RPBE//rev-vdW-DF2 run on splitting of surface-bound SiClOCH(CH2N(CH3)2)(CH3) into surface-bound SiOCH(CH2N(CH3)2)(CH3) and one Cl adatom on the NiSi2(111) slab terminated by silicon finished: barrier height from the adsorbed reactant to the transition state = 0.18 eV